Relaxed structures from a DFT study of Al on Sc's site next to a vacancy of O in Sc2O3 (Ia-3)

They can include metastable forms, forms that only their symmetry keeps from distorting, and reference structures, such as a clean host or a free molecule. Many lattices were held, and may come from another functional. Learned potentials proposed many of the starting structures, and made any amorphous part.

A supercell with the defect (1 Al, 47 O and 31 Sc atoms, charge +2), relaxed in r2SCAN:
79
Lattice="0 9.8337 0 0 0 -9.8337 -9.8337 0 0" pbc="T T T"
Sc -4.927 0.026 -9.819
Sc -2.462 2.12 -9.831
Sc -7.343 2.841 -9.826
Sc -9.831 4.905 -9.823
Sc -4.911 4.928 -9.827
Sc -2.487 7.031 -9.812
O -6.315 1.307 -8.855
O -3.529 3.634 -8.888
O -8.444 6.222 -8.928
O -1.376 8.553 -8.929
O -0.925 1.38 -8.562
O -8.89 3.529 -8.548
O -3.982 6.324 -8.531
O -5.882 8.449 -8.527
O -8.551 8.908 -8.526
O -3.632 0.951 -8.434
O -6.201 3.99 -8.436
O -1.29 5.862 -8.438
Sc -9.825 7.378 -7.754
Sc -4.924 2.458 -7.7
Sc -7.062 0.008 -7.376
Sc -7.74 4.898 -7.402
Sc -2.806 4.916 -7.373
Sc -2.136 9.818 -7.422
Sc -0.004 2.485 -7.041
Sc -4.905 7.373 -7.039
O -8.6 0.93 -6.282
O -1.287 3.987 -6.294
O -6.183 5.817 -6.32
O -3.669 8.888 -6.298
O -3.971 3.511 -6.192
O -8.877 6.303 -6.223
O -0.934 8.458 -6.211
O -5.894 1.369 -6.15
O -1.445 1.304 -5.88
O -3.53 6.196 -5.855
O -8.45 3.611 -5.833
O -6.444 8.541 -5.76
Sc -0.168 0.113 -4.974
Sc -7.263 6.873 -5.014
Sc -7.396 2.048 -4.872
Sc -2.483 2.814 -4.905
Sc -4.886 4.873 -4.897
Sc -0.009 4.924 -4.925
Sc -2.469 7.702 -4.922
Sc -4.948 9.812 -4.866
O -3.561 1.275 -3.971
O -6.329 3.605 -3.961
O -1.415 6.165 -3.949
O -0.878 3.465 -3.643
O -5.817 6.281 -3.639
O -3.953 8.436 -3.619
O -8.811 1.043 -3.519
O -3.616 3.949 -3.506
O -8.529 6.075 -3.53
O -1.234 8.862 -3.545
O -6.287 0.891 -3.386
Sc -4.94 2.443 -2.779
Sc -0.108 7.327 -2.706
Sc -2.813 0.004 -2.446
Sc -7.018 4.942 -2.448
Sc -2.127 4.881 -2.44
Al -7.616 0.201 -2.221
Sc -9.814 2.436 -2.115
Sc -4.915 7.395 -2.106
O -8.756 8.611 -1.592
O -1.275 0.945 -1.408
O -8.546 3.993 -1.423
O -3.619 5.866 -1.388
O -6.255 9.015 -1.399
O -3.966 1.396 -1.28
O -5.853 3.561 -1.285
O -0.943 6.323 -1.251
O -8.34 1.305 -0.955
O -1.367 3.614 -0.95
O -6.294 6.251 -0.954
O -3.552 8.552 -0.932
Sc -0.003 0.026 -0.035
Sc -7.364 7.764 -0.045

A supercell with the defect (1 Al, 47 O and 31 Sc atoms, charge +2), relaxed in HSE06:
79
Lattice="0 9.8337 0 0 0 -9.8337 -9.8337 0 0" pbc="T T T"
Sc -4.929 0.027 -9.818
Sc -2.464 2.122 -9.83
Sc -7.342 2.842 -9.825
Sc -9.832 4.908 -9.824
Sc -4.91 4.929 -9.826
Sc -2.487 7.032 -9.813
O -3.53 3.634 -8.884
O -8.446 6.224 -8.926
O -1.376 8.553 -8.927
O -6.315 1.308 -8.849
O -0.93 1.381 -8.561
O -8.888 3.533 -8.548
O -3.977 6.321 -8.531
O -5.884 8.451 -8.524
O -8.552 8.907 -8.53
O -3.632 0.954 -8.436
O -6.201 3.987 -8.44
O -1.289 5.866 -8.439
Sc -9.825 7.378 -7.754
Sc -4.924 2.458 -7.699
Sc -7.06 0.006 -7.375
Sc -7.738 4.898 -7.403
Sc -2.803 4.915 -7.373
Sc -2.138 9.82 -7.422
Sc -0.003 2.485 -7.042
Sc -4.9 7.37 -7.041
O -8.6 0.929 -6.277
O -1.285 3.985 -6.291
O -6.179 5.814 -6.321
O -3.665 8.882 -6.298
O -3.966 3.511 -6.193
O -8.87 6.301 -6.226
O -0.935 8.461 -6.21
O -5.894 1.363 -6.15
O -1.445 1.307 -5.884
O -3.527 6.194 -5.858
O -8.451 3.61 -5.834
O -6.432 8.534 -5.763
Sc -0.173 0.116 -4.974
Sc -7.256 6.867 -5.018
Sc -7.395 2.045 -4.872
Sc -2.483 2.813 -4.905
Sc -4.884 4.87 -4.899
Sc -0.009 4.923 -4.926
Sc -2.469 7.699 -4.922
Sc -4.944 9.81 -4.869
O -3.564 1.274 -3.966
O -6.328 3.601 -3.956
O -1.412 6.165 -3.943
O -0.881 3.468 -3.643
O -5.817 6.273 -3.641
O -3.95 8.437 -3.618
O -8.816 1.045 -3.522
O -3.616 3.944 -3.508
O -8.525 6.089 -3.536
O -1.234 8.858 -3.548
O -6.291 0.888 -3.391
Sc -4.94 2.442 -2.777
Sc -0.111 7.326 -2.706
Sc -2.815 0.004 -2.444
Sc -7.016 4.942 -2.448
Sc -2.13 4.882 -2.44
Al -7.621 0.203 -2.218
Sc -9.818 2.438 -2.114
Sc -4.914 7.393 -2.107
O -8.763 8.612 -1.589
O -1.278 0.948 -1.404
O -8.546 3.993 -1.422
O -3.619 5.869 -1.387
O -6.26 9.017 -1.392
O -3.965 1.394 -1.279
O -5.855 3.565 -1.284
O -0.947 6.322 -1.251
O -8.347 1.31 -0.956
O -1.368 3.615 -0.953
O -6.292 6.255 -0.958
O -3.558 8.551 -0.934
Sc -0.005 0.027 -0.033
Sc -7.364 7.766 -0.042

A supercell with the defect (1 Al, 47 O and 31 Sc atoms, charge +2), relaxed in PBEsol:
79
Lattice="0 9.8337 0 0 0 -9.8337 -9.8337 0 0" pbc="T T T"
Sc -4.927 0.025 -9.819
Sc -2.464 2.115 -9.831
Sc -7.344 2.848 -9.826
Sc -9.832 4.906 -9.822
Sc -4.913 4.928 -9.828
Sc -2.49 7.025 -9.812
O -6.313 1.307 -8.851
O -3.533 3.633 -8.886
O -8.448 6.222 -8.926
O -1.376 8.552 -8.928
O -0.929 1.378 -8.561
O -8.891 3.533 -8.547
O -3.981 6.319 -8.531
O -5.883 8.451 -8.528
O -8.552 8.905 -8.526
O -3.632 0.954 -8.438
O -6.202 3.988 -8.44
O -1.291 5.865 -8.441
Sc -9.825 7.377 -7.759
Sc -4.924 2.459 -7.706
Sc -7.054 0.007 -7.378
Sc -7.745 4.898 -7.402
Sc -2.811 4.916 -7.373
Sc -2.13 9.818 -7.425
Sc -0.003 2.487 -7.036
Sc -4.902 7.372 -7.033
O -8.6 0.931 -6.28
O -1.286 3.987 -6.29
O -6.181 5.811 -6.318
O -3.664 8.885 -6.298
O -5.895 1.365 -6.151
O -3.968 3.513 -6.193
O -8.872 6.299 -6.227
O -0.935 8.464 -6.212
O -1.444 1.308 -5.885
O -3.53 6.196 -5.857
O -8.453 3.611 -5.835
O -6.424 8.531 -5.773
Sc -0.173 0.118 -4.977
Sc -7.256 6.869 -5.021
Sc -7.396 2.043 -4.875
Sc -2.483 2.821 -4.905
Sc -4.885 4.872 -4.896
Sc -0.008 4.926 -4.924
Sc -2.468 7.707 -4.921
Sc -4.941 9.812 -4.87
O -3.562 1.276 -3.969
O -6.327 3.602 -3.959
O -1.413 6.164 -3.946
O -0.882 3.471 -3.642
O -5.817 6.277 -3.64
O -3.95 8.438 -3.619
O -8.812 1.049 -3.525
O -3.616 3.946 -3.509
O -8.528 6.08 -3.536
O -1.234 8.858 -3.546
O -6.281 0.889 -3.396
Sc -4.94 2.441 -2.785
Sc -0.111 7.321 -2.707
Sc -2.817 0.003 -2.445
Sc -7.014 4.942 -2.449
Sc -2.124 4.881 -2.441
Al -7.622 0.203 -2.22
Sc -9.82 2.442 -2.108
Sc -4.914 7.393 -2.102
O -8.765 8.609 -1.579
O -1.278 0.948 -1.404
O -8.547 3.996 -1.418
O -3.621 5.868 -1.386
O -6.254 9.009 -1.393
O -3.966 1.391 -1.281
O -5.855 3.563 -1.286
O -0.95 6.317 -1.253
O -1.368 3.613 -0.952
O -6.293 6.251 -0.957
O -8.353 1.314 -0.948
O -3.555 8.551 -0.933
Sc -0.006 0.026 -0.032
Sc -7.365 7.768 -0.04

A supercell with the defect (1 Al, 47 O and 31 Sc atoms, charge +2), relaxed in RPBE:
79
Lattice="0 9.8337 0 0 0 -9.8337 -9.8337 0 0" pbc="T T T"
Sc -4.927 0.025 -9.818
Sc -2.462 2.12 -9.832
Sc -7.342 2.844 -9.826
Sc -9.831 4.904 -9.823
Sc -4.911 4.928 -9.827
Sc -2.488 7.031 -9.811
O -6.323 1.305 -8.855
O -3.519 3.638 -8.891
O -8.435 6.219 -8.93
O -1.382 8.556 -8.935
O -0.92 1.387 -8.568
O -8.892 3.522 -8.552
O -3.987 6.332 -8.532
O -5.883 8.442 -8.527
O -8.556 8.911 -8.522
O -3.635 0.949 -8.427
O -6.196 3.996 -8.427
O -1.286 5.86 -8.429
Sc -9.824 7.377 -7.755
Sc -4.925 2.459 -7.699
Sc -7.063 0.01 -7.376
Sc -7.741 4.901 -7.398
Sc -2.806 4.916 -7.371
Sc -2.135 9.815 -7.424
Sc -0.004 2.485 -7.041
Sc -4.907 7.372 -7.037
O -8.604 0.926 -6.291
O -1.281 3.991 -6.3
O -6.184 5.82 -6.321
O -3.674 8.89 -6.308
O -3.974 3.504 -6.188
O -8.881 6.315 -6.218
O -0.929 8.446 -6.207
O -5.889 1.381 -6.147
O -1.453 1.298 -5.88
O -3.523 6.192 -5.851
O -8.44 3.615 -5.828
O -6.464 8.557 -5.747
Sc -0.167 0.107 -4.975
Sc -7.268 6.886 -5.009
Sc -7.398 2.046 -4.873
Sc -2.481 2.815 -4.903
Sc -4.89 4.874 -4.895
Sc -0.005 4.926 -4.922
Sc -2.469 7.7 -4.922
Sc -4.947 9.813 -4.867
O -3.552 1.272 -3.974
O -6.341 3.608 -3.961
O -1.422 6.159 -3.95
O -0.867 3.451 -3.652
O -5.813 6.292 -3.641
O -3.955 8.428 -3.623
O -8.809 1.034 -3.526
O -3.619 3.949 -3.498
O -8.528 6.083 -3.524
O -1.232 8.864 -3.538
O -6.278 0.882 -3.389
Sc -4.941 2.441 -2.781
Sc -0.107 7.33 -2.707
Sc -7.02 4.944 -2.45
Sc -2.812 0.002 -2.447
Sc -2.127 4.881 -2.439
Al -7.614 0.194 -2.228
Sc -9.811 2.434 -2.12
Sc -4.916 7.397 -2.104
O -8.753 8.604 -1.595
O -1.272 0.941 -1.418
O -8.552 3.998 -1.435
O -3.621 5.864 -1.396
O -6.245 9.008 -1.408
O -3.97 1.402 -1.277
O -5.848 3.554 -1.281
O -0.938 6.333 -1.244
O -8.334 1.305 -0.952
O -1.374 3.615 -0.95
O -6.302 6.246 -0.95
O -3.544 8.556 -0.926
Sc -0.003 0.025 -0.038
Sc -7.367 7.764 -0.046
